{"formula": "non-crystalline Al2O3 carrying 7.2 OH per nm² of surface", "case": "surface Al atom (bonded to 4 O, and to O of the adsorbate; 1.8 Å below the adsorbate-free surface's top heavy atom) beside intact adsorbed Hf(OiPr)4, coverage 0.45 per nm²", "xc": "HSE06 ΔSCF on r²SCAN+rVV10 geometries", "remark": "its lab check passed, but had no case like this; one small patch, and a learned potential made the glass; the surface is metastable, as it has a lower form", "core-level Al 2p3/2 binding-energy shift (relative to the substrate's own line) [eV]": 0.32}
{"formula": "pristine Co(0001)", "case": "Al atom (in C2H6Al; bonded to 2 C, and to 3 Co of the surface) of the adsorbed product of the step AlHMe2 → AlMe2* + H*, coverage 1.19 per nm²", "xc": "r²SCAN ΔSCF on r²SCAN+rVV10 geometries", "remark": "not checked against measurements; the product may have lower forms", "core-level Al 2p3/2 binding-energy shift (relative to Al bonded to H and 2 C in gaseous AlHMe2, after adding the adsorbate-free surface's work function) [eV]": -2.47, "initial-state part of the Al 2p3/2 shift (relative to Al bonded to H and 2 C in gaseous AlHMe2, after adding the adsorbate-free surface's work function) [eV]": 0.87, "final-state (screening) part of the Al 2p3/2 shift (relative to Al bonded to H and 2 C in gaseous AlHMe2, after adding the adsorbate-free surface's work function) [eV]": -3.34}